Calculated properties

Task: estimate the HLE16 result for Sr₂BaS₃ [Immm, orthorhombic].
Answer: directionally averaged hole effective mass (harmonic mean) 1.235 m_0